DFT results

According to r2SCAN, NiPt6Zn5 (Immm, No. 71) has a formation energy of -0.54 eV atom⁻¹.

At the r2SCAN+rVV10 level, RhS2O6F2 (P-1, No. 2) shows a formation energy of -1.37 eV atom⁻¹.

At the r2SCAN+U level, Cs3PbCo2F9 (P-3m1, No. 164) shows a formation energy of -2.67 eV atom⁻¹.

According to r2SCAN, Y6S5 (C2/m) has a formation energy of -2.07 eV atom⁻¹.

At the r2SCAN level, Ti4Fe3Ir (P4/mmm, No. 123) shows a formation energy of -0.43 eV atom⁻¹.

At the r2SCAN+rVV10 level, Tl2Pb3ZrSe6 (C2/m, No. 12) shows a formation energy of -0.82 eV atom⁻¹.

According to r2SCAN, SrSc4Ag5 (P4/mmm) has a formation energy of -0.23 eV atom⁻¹.

According to r2SCAN+U, AcNiTcO6 (P312, No. 149) has a formation energy of -2.11 eV atom⁻¹.

At the r2SCAN level, ScRhAl (P-62m, No. 189) shows a formation energy of -0.93 eV atom⁻¹.

At the r2SCAN+rVV10 level, Sr5GeBi2 (Pnma) shows a formation energy of -0.98 eV atom⁻¹.

At the r2SCAN level, Hf4CS5 (C2/m, No. 12) shows a formation energy of -1.64 eV atom⁻¹.

According to r2SCAN+U, MnBO3 (R-3, No. 148) has a formation energy of -2.33 eV atom⁻¹.

At the r2SCAN level, Rh2SbTe (P-6m2, No. 187) shows a formation energy of -0.43 eV atom⁻¹.

At the r2SCAN level, MgMnCrS4 (C2/c) shows a formation energy of -1.15 eV atom⁻¹.

At the r2SCAN level, SbO2(OH) (Fdd2, No. 43) shows a formation energy of -1.28 eV atom⁻¹.

According to r2SCAN+rVV10, Sr3Bi5 (Fdd2, No. 43) has a formation energy of -0.77 eV atom⁻¹.

According to r2SCAN, CaYAuZn (F-43m, No. 216) has a formation energy of -0.58 eV atom⁻¹.

According to r2SCAN+rVV10, Er4O3Br4 (Pmm2) has a formation energy of -2.98 eV atom⁻¹.

At the r2SCAN level, HfRhIrZn (F-43m, No. 216) shows a formation energy of -0.86 eV atom⁻¹.

According to r2SCAN+U, Na2Co(CO3)2 (P-1, No. 2) has a formation energy of -1.75 eV atom⁻¹.

According to r2SCAN, Er4YAl15 (R-3m, No. 166) has a formation energy of -0.46 eV atom⁻¹.

According to r2SCAN+rVV10, C7H12N2O6 (P21) has a formation energy of -0.56 eV atom⁻¹.

According to r2SCAN, Hf2Pt9Sn (P4/mmm, No. 123) has a formation energy of -0.91 eV atom⁻¹.

At the r2SCAN level, Ni5Te (P-62m, No. 189) shows a formation energy of 0.09 eV atom⁻¹.